Simulation summary

Compound  Symmetry  System  Theory  Remark  Result  measured
niobium nickel silicide NbNiSi  F-43m, No. 216  (110)-oriented surface, 10.0 Å film  PET-OMat-S (machine-learned potential)  -  surface energy per unit area 1.8 J m-2  -
tantalum arsenide Ta<sub>5</sub>As<sub>4</sub>  I4/m, No. 87  (110)-oriented surface, 20.8 Å film  DFT-r2SCAN  -  workfunction 4.0 eV  -
ordered CdS<sub>0.75</sub>Se<sub>0.25</sub>  P3m1, No. 156  (11-20)-oriented surface, 8.5 Å film  AM05  -  computed direct band gap 1.945 eV  -
alpha-quartz SiO2  P3121  (0001) surface, 7.3 Å film  DFT (LDA)  doubtful: it includes the strain energy of another functional's geometry  surface energy per unit area 2.5 J m-2  SiO2 (quartz, P3121): mean surface energy = 0.78 J/m² (powder)
ScYSi<sub>2</sub>O<sub>7</sub>  C2, No. 5  -  DFT-PBE  doubtful: it includes the strain energy of another functional's geometry  formation energy -3.1 eV atom⁻¹  -
indium telluride InTe  P6<sub>3</sub>/mmc, No. 194  sheet, 2 layers  DFT-r2SCAN  -  EA 4.0 eV  -
Hf<sub>4</sub>TeSe<sub>6</sub>S  P3m1, No. 156  -  rev-vdW-DF2  -  volume per atom 26 Å3/atom  -
copper cobalt titanium oxide CuCoTiO<sub>4</sub>  Imma, No. 74  Vac<sub>Ti</sub><sup>0</sup>, 28-atom cell  DFT-PBEsol  -  mean outward NN displacement Δr around the defect 0.152 Å; greatest distance moved by any host atom 0.253 Å  -
PbSi7  R3m  -  DFT-PBEsol  -  electronic density of states near the Fermi level (within about 0.2 eV) 0.149 states/eV per atom  -
TiWNi4  C2/m  (100) surface, 15.7 Å film  WC  doubtful: it includes the strain energy of another functional's geometry  surface energy per unit area 3.2 J m-2  -
SnGeSi2O8  C2  neutral O vacancy (site 2 of 4), 24-atom cell  HSE06@PBE  -  computed largest spacing between adjacent energy levels near the Fermi level 4.837 eV; computed energy of the lowest unoccupied state relative to the highest occupied state 4.837 eV  -
WPt3  I4/mmm  (100) surface, 9.8 Å film  DFT-PBE  -  electronic density of states near the Fermi level (within about 0.2 eV) 0.780 states/eV per atom  -
B<sub>2</sub>AlAsSb<sub>2</sub>  P3m1, No. 156  (11-20)-oriented surface, 3.8 Å film  SevenNet-l3i5 (machine-learned potential)  -  surface energy per unit area 0.7 J m-2  -
HfTi2VO8  Cmm2  Bi substituting for Ti (site 2 of 2), 1 in 4  DFT-r2SCAN  -  electronic density of states near the Fermi level (within about 0.4 eV) 0.060 states/eV per atom; spin polarization around the Fermi energy 73.51 %; total spin moment per cell 1 Bohr magnetons; highest spin moment of any atom 0.672 Bohr magnetons  -
intermetallic MnFeNi  P3m1, No. 156  Vac<sub>Ni</sub><sup>0</sup>, 27-atom cell  DFT-PBEsol  doubtful: the cells may be in different spin or electronic states, so their differences needn't come from the stated change  electronic density of states near the Fermi level (within about 0.4 eV) 1.394 states/eV per atom  -
SnSiGeO<sub>6</sub>  P1, No. 1  -  DFT-r2SCAN  -  formation energy -2.1 eV atom⁻¹  -
Cu<sub>2</sub>SrB<sub>2</sub>O<sub>6</sub>  I4/mcm, No. 140  -  DFT-PBEsol  not the ground state  highest spin moment of any atom 0.007 Bohr magnetons  -
SnGeSeTe  R3m, No. 160  P<sub>Te</sub>, 1 in 7  SevenNet-l3i5 (machine-learned potential)  -  substitution energy 0.5 eV  -
intermetallic Ni<sub>2</sub>Cu<sub>5</sub>  C2/m, No. 12  (100)-oriented surface, 12.4 Å film  vdW-DF-C09  -  computed band gap E<sub>g</sub> 0.0 eV  -
ordered Cd<sub>0.5</sub>Zn<sub>0.5</sub>O  Pmc2<sub>1</sub>, No. 26  -  DFT-PBE  -  bulk elastic modulus 108 GPa  -
intermetallic Ta<sub>3</sub>Pb  Pm-3n, No. 223  -  r2SCAN+rVV10  -  volume per atom 19 Å3/atom  -
Co3Pt  Pm-3m  -  DFT-PBEsol  -  volume per atom 12 Å3/atom  -
Al<sub>6</sub>Y<sub>3</sub>In<sub>2</sub>ScN<sub>12</sub>  P31m, No. 157  -  PET-OMAD-S+D3(BJ) (machine-learned potential)  -  volume per atom 13 Å3/atom  -
TiS  P63/mmc  (10-10) surface, 8.5 Å film  DFT-PBE  -  average nearest-neighbor distance ⟨d<sub>NN</sub>⟩ 2.399 Å; film thickness t from the outermost nuclear positions 7.542 Å; minimum atomic pair distance r<sub>min</sub> 2.338 Å  -